Simulation summary

When CsAgS (space group P4/nmm) is calculated with GGA-PBEsol, the mean electron mass is 0.22 electron masses.